Simulation summary

Within r2SCAN+rVV10, cluster of 4 Mo atoms on Al(111) (lowest-energy geometry found, no chemical reaction with the support) (remark: this method missed its lab check; rests on an intact structure that is metastable against reacting with the surface) is found to have an energy per atom to break the cluster up completely into isolated adatoms on the surface of 1.35 eV, an E_(N−1) + E<sub>1</sub> − E<sub>N</sub> (adsorbed clusters and isolated adatom) of 1.70 eV, an excess energy per atom relative to the bulk metal of 2.05 eV, a mean adsorption energy per atom relative to free atoms (positive = exothermic) of 3.94 eV and a ΔE of fission into supported clusters of size 2 and 2 of 1.91 eV.

Within r2SCAN-D4//ωB97X-D3(BJ), the gas-phase dissociative electron attachment e⁻ + SO2Cl → SOCl + O⁻ (remark: not checked against measurements) is found to have a thermochemical reaction threshold ΔE(0 K) of 2.35 eV.

An F atom (bonded to W; accepting an H bond from O; one of 4 alike) of intact adsorbed WF6 on amorphous InGaZnO<sub>4</sub> with a surface OH density of 6.9 nm⁻² (adsorbed at an areal density of 0.86/nm²) was studied in r2SCAN ΔSCF on r2SCAN+rVV10 geometries (remark: not checked against measurements; one small patch, and a learned potential made the glass; the surface is metastable, as it has a lower form; a bond of the surface opens), where its F 1s binding energy shift relative to F bonded to W in gas-phase WF<sub>6</sub> equals -3.54 eV, its F 1s CLS in the initial-state approximation, relative to F bonded to W in isolated WF<sub>6</sub> molecules equals -2.41 eV and its F 1s final-state shift (screening part only) vs. W-bonded F in WF<sub>6</sub>(g) equals -1.13 eV.

A C atom (bonded to O and Mo, and to 2 Ta of the surface; one of 2 alike) of intact adsorbed Mo(CO)6 on bare, distorted (100) surface of cubic TaN (adsorbed at an areal density of 0.65/nm²) was studied in RPBE ΔSCF on r2SCAN+rVV10 geometries (remark: its lab check passed, but had no case like this; the thin slab distorts; the surface is metastable, as it has a lower form; the slab is probably too thin, so it may be 0.4 eV off), where its C 1s core-electron binding energy (CEBE) from E<sub>F</sub> on a scale anchored to one measured line equals 284.36 eV.

Within ωB97X-D3(BJ), gaseous BH2(OH) (name: hydroxyborane) is found to have a distance between the central B atom and a coordinating H atom of 1.196 Å, a B–O distance of 1.355 Å, a H–B–H angle of 123 deg, a θ<sub>min</sub>(H–B–O) of 117 deg and a largest H–B–O bond angle of 120 deg.

HCOO adsorbed on Rh(111) precovered with 9.9 CO per nm² (1.01 nm² cell) was studied in rev-vdW-DF2, where its shortest O-Rh distance (adsorbate O, surface Rh) equals 2.08 Å, its r<sub>max</sub>(O–C), adsorbate-internal bonds equals 1.27 Å and its C–H bond length in the adsorbate equals 1.10 Å.

Br⁻ production by DEA to gas-phase TaOBr<sub>2</sub> with TaOBr as the neutral fragment was studied in ωB97M-V//ωB97X-D3(BJ) (remark: not checked against measurements; a ground state's spin is unsure), where its thermochemical reaction threshold ΔE(0 K) equals 1.30 eV.

An As–S defect pair (As<sub>Si</sub>–S<sub>Si</sub>) in diamond cubic Si (Fd-3m) (charge +1, atom: S with 3 Si at 2.27 to 2.28 Å, part of the defect) was studied in HSE06 ΔSCF on r2SCAN geometries (remark: such values missed their lab check, which had only other elements; one k-point can split like atoms by about 0.3 eV; less sure, as charge may have moved towards the hole), where its S 2p binding energy minus that of sulfur substituting for silicon in charge state 0 equals 0.25 eV.

Within PBE0-D3(BJ)//ωB97X-D3(BJ), the gas-phase dissociative electron attachment e⁻ + IrCl(CO)3 → Ir(CO)3 + Cl⁻ (remark: not checked against measurements) is found to have a thermochemical reaction threshold ΔE(0 K) of 0.41 eV.

Within ωB97M-V//PBE0-D3(BJ), the gas-phase reaction Se(OEt)2 → Se(OEt) + OEt (remark: not checked against measurements) is found to have a bond dissociation enthalpy (BDE) at 298 K of 233.8 kJ mol⁻¹, a Gibbs free energy change of the reaction at 298 K and 1 bar of 176 kJ mol⁻¹, a Gibbs free energy change of the reaction at 500 K and 1 bar of 134 kJ mol⁻¹ and a Gibbs free energy change of the reaction at 700 K and 1 bar of 93 kJ mol⁻¹.

Within ωB97M-V/SMD//B3LYP-D4, the TS2 structure for aqueous-phase Ga–As scission of Ga(OH)<sub>2</sub>(H<sub>2</sub>O)-AsH<sub>2</sub> (a molecular model of GaAs) by the OH⁻ anion (4 further explicit waters, etchant at 1 mol/L, hydrolysis; at this point: H transfer) is found to have an intrinsic atomic orbital partial charge on the central gallium atom of 1.36 e and an IAO atomic charge on the departing As atom of -0.45 e.

The As interstitial in hexagonal GeO<sub>2</sub> (at the energy minimum of the migration path) was studied in DFT (PBEsol) (remark: a rival form or path lies close; not checked against measurements), where its relaxation volume in charge state +3 with the Fermi level at the valence band maximum equals 9.0 Å3 and its relaxation volume (charge state +3, electron reservoir at the CBM) equals 23.9 Å3.

Within optB88-vdW//rev-vdW-DF2, the reaction BOH* → OH* + B* on Mo(111) (remark: the same calculation in rev-vdW-DF2 missed its lab check) is found to have an intrinsic activation energy of the surface step, from the adsorbed reactant of 0.66 eV.

the SiCl(CO)⁻ + Cl dissociation channel of electron attachment to an isolated SiCl<sub>2</sub>(CO) molecule was studied in r2SCAN-D4//ωB97X-D3(BJ) (remark: not checked against measurements), where its thermochemical reaction threshold ΔE(0 K) equals 1.79 eV.

A Zr–vacancy defect pair (Zr<sub>Si</sub>–V<sub>O</sub>) in quartz (SiO<sub>2</sub>) (P3<sub>2</sub>21) (charge -1, spin 1/2, about C1 symmetry, nucleus: O with 2 Si at 1.60 to 1.68 Å, 3.91 Å from the atom with the most spin) was studied in HSE06 hybrid DFT, where its smallest-magnitude principal value of the ¹⁷O hyperfine tensor equals -3.23 MHz, its intermediate-magnitude principal value of the ¹⁷O hyperfine tensor equals -3.88 MHz, its largest-magnitude principal value of the ¹⁷O hyperfine tensor equals -9.28 MHz and its core correction A<sub>1c</sub> to the ¹⁷O Fermi-contact hyperfine coupling equals 1.06 MHz.

Within r2SCAN meta-GGA, In_Al near the a-Al<sub>2</sub>O<sub>3</sub>/a-InGaZn<sub>4</sub>O<sub>7</sub> interface (layer: amorphous Al<sub>2</sub>O<sub>3</sub>, distance from interface 1: 0.9 Å, bonded atoms: 4 O) (remark: one site in one model; shallow levels aren't counted) is found to have a q for E<sub>VBM</sub> ≤ E<sub>F</sub> ≤ E<sub>CBM</sub> in a-InGaZn<sub>4</sub>O<sub>7</sub> of 0.00 e.

Within r2SCAN meta-GGA, a free-standing 0.61 nm thick (100) film of Al3Sc (Pm-3m) (3 atomic layers, both faces Al-terminated, with 6 N atoms/nm² adsorbed in an ordered layer on the top face, 300 K, current along [010]) (remark: not checked against measurements) is found to have a width-normalized ballistic conductance at ΔE<sub>F</sub> = -0.2 eV of 4.45 G₀/nm, a width-normalized ballistic conductance at ΔE<sub>F</sub> = -0.1 eV of 3.67 G₀/nm, a width-normalized ballistic conductance at ΔE<sub>F</sub> = +0.1 eV of 2.84 G₀/nm and a width-normalized ballistic conductance at ΔE<sub>F</sub> = +0.2 eV of 2.95 G₀/nm.

Within rev-vdW-DF2//r2SCAN+rVV10, the reaction MoCl5 → MoCl4* + Cl* at a full inhibitor layer of acetylacetone (enol) (bound by Hacac → C5H7O2* + ½ H2; 2.7 per nm²), less one molecule per cell, on clean tungsten (110) surface (cell footprint 1.48 nm²) (remark: not checked against measurements; from a constrained structure, not a true saddle; its electronic state is in doubt; other bonds change too) is found to have a transition-state energy relative to the separated reactants of -5.82 eV, an activation barrier relative to the adsorbed state of 0.32 eV and a shift of the transition-state energy by the inhibitor, inhibited less uninhibited surface, each at its best site of 0.32 eV.

An O atom (neighbours In at 2.05 Å (which has 5 O), In at 2.25 Å (5 O), In at 2.27 Å (5 O), In at 2.32 Å (6 O)) in amorphous In-Ga-Zn oxide (In:Ga:Zn = 3:1:1) (defect-free, quenched sample 1) was studied in r2SCAN ΔSCF (remark: not checked against measurements; a learned potential made the glass), where its ΔBE(O 1s) relative to the O mean in the defect-free film equals 0.00 eV.

Within HSE06 on r2SCAN geometries, the P63mc phase of GaN incorporating 2.7×10²¹ Ge atoms per cm³ in place of 6.25% of its Ga atoms (periodic neutral impurities, r2SCAN lattice of the undoped host, spin-orbit coupling neglected) (remark: this method missed its lab check) is found to have a theoretical band gap change of the undoped host at the same electron concentration in a jellium background of -0.260 eV, an increase in the optical gap ΔE<sub>g</sub>,opt (undoped host, equal electron density in jellium) of 2.071 eV, an electron optical effective mass (undoped host, same electron concentration, jellium background) of 0.590 m_e and an unscreened free-carrier plasma energy of the undoped crystal with as many electrons and a uniform neutralising background of 2.53 eV.

a freestanding (-101)-oriented monoclinic HfO<sub>2</sub> (P21/c) thin film with a thickness of 3 cation layers (nothing adsorbed on either face) was studied in r2SCAN+rVV10 (remark: not checked against measurements; the film left that phase as it relaxed, and what it became depends on the search), where its slab energy in excess of the bulk crystal divided by the total area of both surfaces equals 1.655 J m-2, its energy difference E − E<sub>m</sub> (m: bulk monoclinic P21/c phase) equals 1194.2 meV per cation and its magnitude of the vacuum potential step across the slab equals 0.00 eV.

Within r2SCAN meta-GGA, a Zn atom (bonded to 4 O; to 5 O without the defect; 2.43 Å from the defect) at an O vacancy holding one H (charge +1; as H on metal; the missing O was bonded to 3 In and 1 Zn; nearest metals In at 2.1 Å, In at 2.2 Å, Zn at 2.4 Å, In at 2.8 Å and In at 3.4 Å) in non-crystalline In–Ga–Zn oxide with [In]:[Ga]:[Zn] = 10:1:1 (remark: such values missed their lab check; a learned potential made the glass) is found to have a nuclear quadrupole coupling constant C_Q of ⁶⁷Zn of 29.8 MHz and an asymmetry η<sub>Q</sub> of the quadrupole coupling tensor of 0.17.

An In atom (bonded to 6 O; 3.68 Å from the defect) at an O vacancy (charge 0; the missing O was bonded to 2 In and 1 Ga; nearest metals Ga at 1.7 Å, In at 1.9 Å, In at 2.0 Å, Ga at 3.7 Å and In at 3.7 Å) in indium gallium oxide (amorphous, 1 In per 1 Ga) was studied in LAK on r2SCAN geometries (remark: such values missed their lab check, which had only other elements; a learned potential made the glass; the structure isn't a minimum in HSE06; the sign means little, as η is near 1), where its ¹¹⁵In quadrupolar coupling constant C_Q equals 150 MHz.

Within r2SCAN with HSE06 band edges, a Mn-on-Si substitution in 4H-SiC (Wyckoff 2a site, 4-fold coordinated by C, mean neighbour distance 1.88 Å) (remark: less sure for a partly filled d or f shell; the host's gap may be too narrow; this method missed its lab check) is found to have an ε(0/+1) − E<sub>v</sub> of 1.46 eV, an E<sub>c</sub> − ε(0/+1) of 1.68 eV, an ε(-1/0) − E<sub>v</sub> of 1.91 eV, an E<sub>c</sub> − ε(-1/0) of 1.23 eV, an ε(-2/-1) − E<sub>v</sub> of 2.48 eV and an E<sub>c</sub> − ε(-2/-1) of 0.66 eV.

Within r2SCAN+rVV10 with HSE06 band edges, a Mo-on-Ge substitution in alpha-GeTe (R3m) (best-case growth conditions for incorporation, μ_Mo = -0.75 eV and μ_Ge = 0 eV with the elemental standard states as zero) (remark: not checked against measurements) is found to have a formation energy E<sub>f</sub> of the defect with charge +1 for a Fermi level at the top of the valence band of 1.43 eV and an energy of defect formation with the Fermi level at the gap centre of 1.79 eV.

Within scalar-relativistic CCSD(T), the niobium–cesium neutral-atom pair in isolation (lowest state identified, atoms colliding head-on, vs. initial relative kinetic energy) (remark: not checked against measurements; less sure, as one determinant describes the pair poorly) is found to have a minimum internuclear distance at a collision energy of 1 eV of 2.308 Å, a minimum internuclear distance at a collision energy of 3 eV of 2.110 Å and a minimum internuclear distance at a collision energy of 10 eV of 1.847 Å.

Within detailed balance with unit sticking on rev-vdW-DF2, TiN(100) slab, N/Ti-terminated, with adsorbed atomic I (remark: this method missed its lab check on binding energies) is found to have a desorption rate constant at 200 °C, log10(k/s⁻¹) of -17.4, a desorption rate constant at 300 °C, log10(k/s⁻¹) of -12.0 and a desorption rate constant at 400 °C, log10(k/s⁻¹) of -8.2.

the H interstitial at SiO<sub>2</sub>/polar GaN interfaces (5.0 Å into the GaN from interface 1, the Ga face, (0001), of GaN against SiO2, bonded to 1 N at charge +1, bonded to 3 Ga at charge -1, Fermi level at the VBM of GaN, against H2 molecules) was studied in HSE06 hybrid DFT (remark: one site in one model; not checked against measurements), where its defect formation energy in charge state +1 equals -0.81 eV, its defect formation energy in charge state 0 equals 2.98 eV and its defect formation energy in charge state -1 equals 4.89 eV.

gaseous CF3CN (name: trifluoroacetonitrile) was studied in r2SCAN-D4//ωB97X-D3(BJ), where its adiabatic ionisation potential (AIP) equals 13.38 eV.

Within rev-vdW-DF2, SiI<sub>2</sub>_ad → SiI_ad + I_ad on IrSi (011) (Si-terminated, axes b < a < c) (remark: not checked against measurements; an adsorbate has partly split) is found to have a reaction energy with each species adsorbed separately of 0.01 eV.

Within B2GP-PLYP-D3(BJ)//ωB97X-D3(BJ), the gas-phase dissociative electron attachment e⁻ + ScCl → Sc + Cl⁻ (remark: not checked against measurements; a ground state's spin is unsure) is found to have a thermochemical reaction threshold ΔE(0 K) of 0.97 eV.

The reaction Ru(EtCp)2 → C14H17Ru* + H* (by C-H scission; Ru(EtCp)2 = bis(ethylcyclopentadienyl)ruthenium) on bare WC(0001), ending in W (at a gas pressure of 10 Pa, in a 0.88 nm² simulation cell) was studied in transition-state theory on rev-vdW-DF2//r2SCAN+rVV10 (remark: this method missed its lab check on sticking probabilities; crowded by its periodic images), where its log10 k<sub>r</sub> (reverse reaction, k<sub>r</sub> in s⁻¹) at 250 °C equals 4.2 and its log10 of the reactive sticking probability at 250 °C equals 0.0.